Q: What does GGA-PBEsol give for magnesium cadmium zinc selenide (Mg2CdZnSe4) (C2/m)?
A: The E_f is -0.8 eV per atom.